rev-vdW-DF2//r2SCAN+rVV10 predicts that the etch step *HfBr2 + HBr(g) → *HfBr2-Br + H (on 1 O) (HBr splitting its H-Br bond; once the site has reacted with 2 HBr) on pristine monoclinic HfO2(001) (1.06 nm² cell) (remark: not checked against measurements; other bonds change too; the product isn't quite the equation's; the surface is metastable, as it has a lower form) has a reaction energy (from the separated reactants to the product) of -1.18 eV. RPBE ΔSCF on r2SCAN+rVV10 geometries gives a C atom (in C3H7Si; bonded to 3 H and C) of reacted Si(nPr)Cl3 (split into C3H7Si (on Mo) and 3 × Cl (on Mo)) on pristine Mo(110) (coverage 0.89 per nm²) (remark: its lab check passed, but had no case like this; other products may be lower; the hole is probably overscreened in this small cell; a charge-transfer final state, so the main line may lie higher) a core-level C 1s binding energy (from the Fermi level, calibrated to one measured line) of 285.25 eV. r2SCAN+rVV10//rev-vdW-DF2 predicts that C-covered CoSi2(110) surface with Co/Si termination (atomic C adlayer) (1.21 nm² cell) (remark: not checked against measurements; the surface itself rearranges; lies above a mixture of thinner and denser layers in rev-vdW-DF2) has a mean formation energy per adsorbate (4.9 per nm², against CH4(g) and H2(g)) of 2.54 eV. r²SCAN gives Pd at a substitutional site (Pd_Si) in diamond cubic Si (No. 227) (in its lowest form at each charge) (remark: the spin is unsure) a lowest principal value of the elastic dipole (positive if it expands the crystal) (charge 0) of -5.7 eV, a middle principal value of the elastic dipole (positive if it expands the crystal) (charge 0) of -5.7 eV and a highest principal value of the elastic dipole (positive if it expands the crystal) (charge 0) of 8.2 eV. PBEsol predicts that antipolar o-ZrO2 (Pbca) containing 6.25% Y and 6.25% Sc on a cation basis plus compensating V_O on 3.12% of the O sublattice (stress-free, one quasi-random Zr28Y2Sc2O62 cell) (remark: not checked against measurements; a more distorted form of the stress-free polar phase is lower) has an energy relative to the polar Pca21 phase of -4.2 meV per formula unit. CCSD(T)//ωB97X-D3(BJ) predicts that the gas-phase dissociative electron attachment e⁻ + GeH3(OMe) → GeH2(OMe)⁻ + H (remark: not checked against measurements) has a thermochemical threshold energy at 0 K of 1.72 eV. r²SCAN predicts that an In atom (bonded to 5 O at 2.01 to 2.17 Å) in non-crystalline InGaZnO4 formed by cooling at 270 kelvin per picosecond (defect-free, quenched sample 2) (remark: such values missed their lab check, which had only other elements; a learned potential made the glass; the sign means little, as η is near 1) has a quadrupole coupling C_Q of ¹¹⁵In of -182 MHz and a field-gradient asymmetry η of 0.90. RPBE + a Boltzmann size-effect model gives delta-AuSn (P63/mmc) (averaged over orientations, single crystal with fully diffuse surfaces) (remark: not checked against measurements; its bulk resistivity comes from a calculation that missed its lab check) a thin-film resistivity at 295 K (5 nm thick) of 24.5 μΩ cm, a thin-film resistivity at 295 K (10 nm thick) of 19.0 μΩ cm, a thin-film resistivity at 295 K (20 nm thick) of 16.1 μΩ cm and a thin-film resistivity at 295 K (50 nm thick) of 14.4 μΩ cm. TASK predicts that an O vacancy with one extra H atom near the interface between (001)-oriented bixbyite In2O3 and an amorphous Al2O3 overlayer (5.2 Å into the amorphous Al2O3 from interface 1) (remark: one site in one model; one charge is only metastable; the passivant doesn't stay bonded at the defect; includes a wider rearrangement of the stack; the same calculation in HSE06 missed its lab check) has a transition level above valence band of bixbyite In2O3 (+3/+2) of 5.57 eV and a transition level above valence band of bixbyite In2O3 (+3/+1) of 3.03 eV. RPBE//r2SCAN+rVV10 predicts that an inhibitor layer of hexamethyldisilazane (bound by SiMe3(NHSiMe3) → Si2C6H18N* + ½ H2) on bare Ru(0001) surface (1.57 nm² cell) (remark: r2SCAN+rVV10 missed its lab check on layers' densities and losses) has a saturation coverage (until sites run out or further molecules gain over 0.9 eV less than the first) of 1.9 molecules per nm². r2SCAN+rVV10 predicts that the reaction Ru(chd)(CO)3 → Ru(chd)(CO)2* + CO (Ru(chd)(CO)3 = tricarbonyl(1,3-cyclohexadiene)ruthenium) at a full inhibitor layer of trimethoxy(propyl)silane (bound by Si(nPr)(OMe)3 + H* → SiC5H13O2* + CH4O; 2.8 per nm²), less one molecule per cell, on amorphous SiO2 with 4.1 OH per nm² (1.45 nm² cell) (remark: not checked against measurements; one patch of a glass that a learned potential made; the slab has a lower form) has a reaction energy (from the separated reactants to the adsorbed products) of 0.84 eV. rev-vdW-DF2 gives Mo(NH2)F* dissociation to Mo(NH)F* and H* on the Mo/N termination of β-Mo2N(001) (remark: the program warned about an electronic state) a N-H distance in the transition state (breaking bond) of 1.42 Å, a magnitude of the transition state's imaginary frequency (rigid slab) of 1327 cm-1, a net Bader charge on the adsorbate in the transition state of -0.71 e and a zero-point correction to the forward barrier of -0.20 eV. RPBE on r2SCAN geometries gives W interstitial migration in tetragonal TiAlN2 (No. 141) (an ordered alloy) (remark: not checked against measurements) a migration barrier (along [100]) of 1.79 eV, a solution energy at the highest saddle (against bulk W) of 11.62 eV, an energy of the true interstitial above the lowest form, where it takes a host atom's site of 1.44 eV and a migration barrier as a true interstitial, never resting on a host atom's site of 1.32 eV. transition-state theory on rev-vdW-DF2//r2SCAN+rVV10 predicts that bis(ethylcyclopentadienyl)ruthenium adsorbed on a full inhibitor layer of butylphosphonic acid (bound by BuPO3H2 + OH* → PC4H10O3* + H2O; 5.6 per nm²) on Cu2O(100) with bridging OH at an areal density of 5.6/nm², standing in for copper's native oxide (1.43 nm² cell, gas at 10 Pa) (remark: not checked against measurements; crowded by its periodic images; with estimated vibrations) has a log10 of the equilibrium fractional coverage by the intact molecule, ignoring reactions (250 °C) of -10.8. rev-vdW-DF2 gives one K atom on free-standing monolayer 1H-TaS2 with one S vacancy in the upper face (where it lands from above) (remark: the same calculation in r2SCAN+rVV10 missed its lab check) a height above the sheet's mid-plane of 2.80 Å. RPBE//rev-vdW-DF2 gives SiHCl3* dissociation to SiCl3* + H* on Si-terminated IrSi(011) (cell axes ordered b < a < c) an energy of the transition state relative to the gas-phase reactant of 0.40 eV. PBE0-D3(BJ)//ωB97X-D3(BJ) predicts that the gas-phase reaction Ru(chd)(CO)2 + Si(NH2)(OSiH3)3 → RuH(NHSi(OSiH3)3)(chd)(CO)2 (second reactant: a molecular model of an amino group on oxide; surface modeled: silicon oxynitride; chd: 1,3-cyclohexadiene) (remark: not checked against measurements; the pair has a much lower bound form, so the molecule may stay on the site instead; a species has a lower, rearranged form; the path may end in a higher isomer of the product) has a reaction enthalpy at 298 K of 2.3 kJ/mol. transition-state theory on r2SCAN+rVV10 predicts that the reaction SiMe3(NEt2) → SiMe3* + NEt2* (SiMe3(NEt2) = (diethylamino)trimethylsilane) on bare Cu(111) surface (0.88 nm² cell, gas at 10 Pa) (remark: this method missed its lab check on sticking probabilities; crowded by its periodic images; the product can fall back, so it assumes a further step that takes 1 s; with estimated vibrations) has a log10 of the net rate per site in s⁻¹, ignoring competing reactions (150 °C) of -12.2, a log10 of the net rate per site in s⁻¹, ignoring competing reactions (250 °C) of -10.1, a log10 of the net rate per site in s⁻¹, ignoring competing reactions (350 °C) of -8.8 and a log10 of the net rate per site in s⁻¹, ignoring competing reactions (450 °C) of -9.2. DD-PBE0 gives diffusion of the O vacancy along the (01-12) twin boundary in corundum Al2O3 (charge 0) (remark: not checked against measurements; not relaxed in its magnetic state) a segregation energy from the same defect in bulk Al2O3 (negative if bound) of -0.13 eV. ωB97M-V//ωB97X-D3(BJ) predicts that the polar dissociation of an isolated GaCl2(NH3) molecule to GaCl2⁻ and NH3⁺ by electron impact (remark: not checked against measurements) has a thermochemical threshold energy at 0 K of 7.92 eV. PBEsol + non-self-consistent spin-orbit coupling on rescaled r2SCAN geometries predicts that cubic RuAl (No. 221) (remark: not checked against measurements) has a bulk ballistic conductance per area at 300 K (along [111]) of 1.36 ×10¹⁵ S/m². HSE06 gives β-Ni3Sb (No. 225) (r2SCAN structure) (remark: the lattice has imaginary phonons at 295 K in one or more functionals) a ballistic conductance per area (across the (001) plane) of 1.14 ×10¹⁵ S/m², a ballistic conductance per area (across the (110) plane) of 1.08 ×10¹⁵ S/m² and a ballistic conductance per area (across the (111) plane) of 1.12 ×10¹⁵ S/m². r2SCAN + a Boltzmann size-effect model predicts that D019 Al3Y (No. 194) ((0001) top surface, current along [11-20], single crystal with fully diffuse surfaces) (remark: not checked against measurements; its bulk resistivity comes from a calculation that missed its lab check) has a thin-film resistivity at 295 K (5 nm thick) of 53.0 μΩ cm, a thin-film resistivity at 295 K (10 nm thick) of 37.9 μΩ cm and a thin-film resistivity at 295 K (20 nm thick) of 29.9 μΩ cm. r2SCAN with a full core hole gives an O atom (neighbours In at 2.10 Å (which has 6 O), In at 2.11 Å (6 O), In at 2.13 Å (6 O)) in amorphous-phase In2O3 (defect-free, quenched sample 1, 1 eV broadening, energy scale calibrated to ZnO's measured peak) (remark: not checked against measurements; a learned potential made the glass) a peak cross-section of the O K-edge absorption (1st of 3 peaks) of 1.01 Mb, a peak cross-section of the O K-edge absorption (2nd of 3 peaks) of 0.62 Mb and a peak cross-section of the O K-edge absorption (3rd of 3 peaks) of 0.67 Mb. PBE0-D3(BJ) on r2SCAN+rVV10 geometries gives the reaction La-O + NH3 → La-NH2 + H-O of one molecule with one La-O bond in vitreous LaAlO3 (at one 2.37 Å bond picked for a low product, with the attacked La bonded to 6 O, and the leaving O to 4 La at angles of 96°, 115° and 138° to the bond) (remark: barely checked against measurements; a learned potential made the glass; other bonds change too; probably about 0.2 eV too low, to judge by coupled cluster on molecules; the search is unsure in glasses with a metal; includes the molecule's move from another atom, where it may react more easily; the attacked bond doesn't fully break) an activation barrier (from the molecule's lowest state beside the bond) of 1.87 eV. PBE0-D3(BJ) gives the gas-phase reaction WO(OMe)4 → WO(OMe)3 + OMe a W-O distance to the leaving ligand in the reactant of 1.901 Å, a total Wiberg-Mayer bond order to the leaving ligand of 0.82, a relaxed force constant of the bond that breaks of 340 N/m, a Bader charge on the leaving ligand in the reactant of -0.56 e and an electronic dissociation energy to unrelaxed fragments of 443 kJ/mol. r²SCAN predicts that interstitial Cl (Cl_i) in cubic MgO (No. 225) has a Bader charge of the Cl atom (defect charge -1) of -0.96 e. RPBE-D3//r2SCAN+rVV10 gives CO adsorbed on fluorinated monoclinic ZrO2(-111), with 18.0 F per nm² (coverage 0.75 per nm², intact) (remark: not checked against measurements; the surface is metastable, as it has a lower form) an adsorption energy (negative if bound) of -0.11 eV. HSE06 (relaxed in HSE06) gives a-Ga-Zn-O (Ga:Zn = 1:1) containing an Cl_i defect (at a site where it rests at charge -1 as a chloride ion, with Cl bonded to Zn at 2.34 Å, Ga at 2.58 Å, Zn at 2.79 Å, Fermi level at the conduction band minimum, against ½Cl2) (remark: a learned potential made the glass; not checked against measurements; one site in one model) a formation energy (charge -1) of -1.06 eV. r2SCAN+rVV10 gives aniline adsorbed on bare AlN(10-10) (coverage 1.08 per nm², intact) a net Bader charge on the adsorbate of -0.08 e and a vacuum level shift on adsorption of -1.19 eV. rev-vdW-DF2 gives the Langmuir–Hinshelwood step Al(N(CH3)2)* + H* → Al* + HN(CH3)2* on NiAl(110) (Al/Ni termination) (remark: this method missed its lab check; the saddle is only one stage's, and another may be higher; DFT didn't follow the whole path) an activation barrier from the separately adsorbed reactants of 1.31 eV. r2SCAN+rVV10 gives OH adsorbed on the (0001) face of β-Si3N4 carrying 6.0 × 10¹⁴ cm⁻² NH2 and 6.0 × 10¹⁴ cm⁻² NH (coverage 0.67 per nm², intact) (remark: not checked against measurements; a self-trapped state could be lower; the gap nearly closes, so it's sensitive to the cell and method) an adsorption energy (negative if bound) of -0.85 eV.